copper (Fm-3m), substitutional-interstitial Ta-N pair (Ta on the Cu site), 108-site cell, d_pair = 4.11 Å, 1 host neighbor in common, CN(N–Cu) = 6 | r2SCAN meta-GGA | minimum N-Cu distance 1.89 angstrom